rev-vdW-DF2 predicts that SnBiO2Cl (I4mm) (remark: doubtful) has a mh* (harmonic average over directions) of 2.664 m₀.
DFT-PBEsol predicts that Fe4AlGaB4 (C2/m) (remark: doubtful: it relaxed to a cell whose proportions differ from the given one's by over 8%) has an average DOS within approximately ±0.4 eV of the Fermi level of 0.502 states/eV per atom, an electron spin polarization in an energy window around EF of -9.67 %, a GH of 114.3 GPa, a Young's modulus E in the Hill approximation of 292.3 GPa, a highest zone-center phonon frequency of the computed cell of 908.7 cm-1 and a highest spin moment of any atom of 1.211 μ_B.
DFT-r2SCAN predicts that Rb2CP2 (C2/m) (remark: without LO-TO splitting) has a highest optical phonon frequency at Γ of 1300 cm-1.
DFT-PBEsol predicts that MgMnCo4Au2N2 (I4/mmm) has a volume of 11 A^3/atom.
rev-vdW-DF2 gives ZrSnTe4 (P2/m) a softest optical mode frequency at q = 0 (negative if unstable) of 26.45 cm-1.
DFT-HSE06 gives CaPdCuZn (R3m) a volume of 20 A^3/atom.
rVV10 predicts that Bi2STeCl2 (P3m1) (+1% uniaxial strain along [0001]) (remark: without LO-TO splitting) has a highest optical phonon frequency at Γ of 237 cm-1.
MACE-MPA-0 (machine-learned potential) predicts that beta-BeO has a formation energy of -2.9 eV atom⁻¹. When BeO (bromellite, P63mc) is measured, the formation enthalpy is -609.4 kJ/mol (298.15 K).
WC predicts that KY2BiO6 (R3) (at 8 GPa) has a volume of 15 A^3/atom.
r2SCAN+D3(BJ)-ATM gives LiLa2AuO2Se2 (P-4m2) an effective mass of electrons of 0.30 m₀.
DFT-r2SCAN gives NbNi2Cu (I4/mmm) a formation energy of -0.1 eV atom⁻¹.
DFT-HSE06 gives MgCd2CoO4 (R3m) (remark: not the ground state) a net spin moment of 0.4 μB/atom.
SevenNet-l3i5 (machine-learned potential) gives NiCu2Al (P4/mmm) a GH of 47.25 GPa, a Young's modulus E in the Hill approximation of 128.4 GPa, an elastic stiffness constant C11 of 179.2 GPa, an elastic stiffness constant C12 of 145.3 GPa, an elastic stiffness constant C13 of 128.3 GPa and an elastic stiffness constant C33 of 202.6 GPa.
PET-OMAD-S (machine-learned potential) gives IrAsS (Pca21) a compression modulus of 168 GPa.
rev-vdW-DF2 gives MnSn2 (I4/mcm) an average DOS within approximately ±0.4 eV of the Fermi level of 0.651 states/eV per atom, an electron spin polarization in an energy window around EF of -27.00 % and a highest spin moment of any atom of 2.192 μ_B. In the lab, MnSn2 (I4/mcm) shows an ordered moment of 2.3 μB (tetragonal, for Mn, neutron diffraction).
PET-OMat-S (machine-learned potential) gives NbZr3CN3 (Pmm2) a GH of 137.0 GPa, a Young's modulus E in the Hill approximation of 346.2 GPa, a νH of 0.263, a longitudinal wave velocity of the polycrystalline aggregate of 7.665 km s⁻¹, a polycrystalline transverse sound velocity of 4.347 km s⁻¹ and a θD^el of 627.9 K.
DFT-HSE06 predicts that NbSiSb (P4/nmm) has an average DOS within approximately ±0.2 eV of the Fermi level of 0.139 states/eV per atom, a GH of 116.8 GPa, a Young's modulus E in the Hill approximation of 278.8 GPa, an elastic stiffness constant C11 of 285.0 GPa, an elastic stiffness constant C12 of 83.33 GPa and an elastic stiffness constant C13 of 82.56 GPa.
DFT-r2SCAN gives Cs3RbTeHI (I4mm) a volume of 47 A^3/atom.
MACE-MPA-0 (machine-learned potential) predicts that Ge3Si7 (R3m) has a volume of 21 A^3/atom.
DFT-PBEsol predicts that Ga3Al2N2Sb3 (I-4m2) has a formation energy of 0.0 eV atom⁻¹.
rev-vdW-DF2 predicts that SrMgAl (P4/nmm) has a volume of 29 A^3/atom.
DFT-HSE06 predicts that MgPtPd2 (P4/mmm) (+2% biaxial strain in the (001) plane, other dimensions held) (remark: without LO-TO splitting) has a highest optical phonon frequency at Γ of 237 cm-1.
DFT (LDA) gives KCa2InI6 (R3) a volume of 40 A^3/atom.
DFT-r2SCAN gives TaW2Mo3 (P4/mmm) a formation energy of -0.1 eV atom⁻¹.